At the LDA level, the BaZn2Si2(100) surface (space group I4/mmm, tetragonal) (thickness t = 6.7 Å) (remark: doubtful: it includes the strain energy of another functional's geometry) shows a surface energy per unit area of 1.0 J m⁻².

According to PET-OMat-S (machine-learned potential), the Mg2Pd4AuBi(11-20) surface (space group R-3m, rhombohedral) (thickness t = 6.8 Å) has a surface energy per unit area of 0.8 J m⁻².

At the LDA level, the InAlAsSb(11-20) surface (space group R3m, rhombohedral) (thickness t = 8.6 Å) (remark: doubtful: it includes the strain energy of another functional's geometry) shows a surface energy per unit area of 0.6 J m⁻².

At the HISS level, the Sc4CoCu3(110) surface (space group P4/mmm, tetragonal) (thickness t = 4.5 Å) (remark: doubtful: it includes the strain energy of another functional's geometry) shows a surface energy per unit area of 1.5 J m⁻².

According to GAM, the α-lead(IV) oxide(010) surface (space group Pbcn, orthorhombic) (thickness t = 14.8 Å) (remark: doubtful: it includes the strain energy of another functional's geometry) has a surface energy per unit area of 0.8 J m⁻².

According to r2SCAN+D4, the AuCuGa2O4(11-20) surface (space group P-6m2, hexagonal) (thickness t = 7.5 Å) has a surface energy per unit area of 1.4 J m⁻².

According to MEAM (force field), the (001) surface of TiCo (space group Cmcm) (6.0 Å film) has a surface energy per unit area of 2.4 J m⁻².

At the PET-OMat-S (machine-learned potential) level, the SrHg3(0001) surface (space group P6_3/mmc, hexagonal) (thickness t = 5.1 Å) shows a surface energy per unit area of 0.4 J m⁻².

According to r²SCAN, the Rb4Hg2O(010) surface (space group C2/m, monoclinic) (thickness t = 10.6 Å) has a surface energy per unit area of 0.2 J m⁻².

According to HSE06, the (100) surface of LuFe2Si2 (space group I4/mmm) (5.8 Å film) (remark: doubtful: it includes the strain energy of another functional's geometry) has a surface energy per unit area of 1.3 J m⁻².

At the optB88-vdW level, the Au4Ag3Al(110) surface (space group P4/mmm, tetragonal) (thickness t = 4.2 Å) (remark: doubtful: it includes the strain energy of another functional's geometry) shows a surface energy per unit area of 1.0 J m⁻².

According to GGA-PBEsol, the BaRuP(100) surface (space group P4/nmm, tetragonal) (thickness t = 4.0 Å) has a surface energy per unit area of 1.1 J m⁻².

At the HSE06 level, the Sr2AgBi(110) surface (space group Fm-3m, cubic) (thickness t = 5.6 Å) (remark: doubtful: it includes the strain energy of another functional's geometry) shows a surface energy per unit area of 0.5 J m⁻².

At the HSE06 level, the Zr5Se4(001) surface (space group I4/m, tetragonal) (thickness t = 7.2 Å) (remark: doubtful: it includes the strain energy of another functional's geometry) shows a surface energy per unit area of 1.3 J m⁻².

According to HSE06, the LaIr2Al2(100) surface (space group P4/nmm, tetragonal) (thickness t = 10.7 Å) (remark: doubtful: it includes the strain energy of another functional's geometry) has a surface energy per unit area of 1.7 J m⁻².

According to r²SCAN, the Sc6SiTe5(010) surface (space group C2/m, monoclinic) (thickness t = 6.1 Å) has a surface energy per unit area of 0.6 J m⁻².

According to BEEF-vdW, the TiW(110) surface (space group Cmme, orthorhombic) (thickness t = 5.1 Å) (remark: doubtful: it includes the strain energy of another functional's geometry) has a surface energy per unit area of 2.8 J m⁻².

At the HSE06 level, the Zr3TaSi2(110) surface (space group Fmm2, orthorhombic) (thickness t = 9.0 Å) (remark: doubtful: it includes the strain energy of another functional's geometry) shows a surface energy per unit area of 2.4 J m⁻².

According to r²SCAN, the AgSn2Bi(001) surface (space group Cmcm, orthorhombic) (thickness t = 12.8 Å) has a surface energy per unit area of 0.5 J m⁻².

At the HSE06 level, the TaMn(110) surface (space group Pm-3m, cubic) (thickness t = 6.4 Å) (remark: doubtful: it includes the strain energy of another functional's geometry) shows a surface energy per unit area of 2.4 J m⁻².

At the LDA level, the Sc2Hf2N3(001) surface (space group C2/m, monoclinic) (thickness t = 10.8 Å) (remark: doubtful: it includes the strain energy of another functional's geometry) shows a surface energy per unit area of 2.1 J m⁻².

According to MACE-MPA-0 (machine-learned potential), the Sc4Te4Se(110) surface (space group C2/m, monoclinic) (thickness t = 15.1 Å) has a surface energy per unit area of 0.8 J m⁻².

At the GGA-PBEsol level, the (100) surface of UGeTe (space group I4/mmm) (4.1 Å film) shows a surface energy per unit area of 1.1 J m⁻².

According to LDA, the HgZnSSe(010) surface (space group Pm, monoclinic) (thickness t = 10.1 Å) (remark: doubtful: it includes the strain energy of another functional's geometry) has a surface energy per unit area of 0.4 J m⁻².